Calculated properties

Formula; Symmetry; Theory; Formation energy from the elements [eV/atom]
LaZn4Si3; P4/mmm; r²SCAN+SOC; -0.27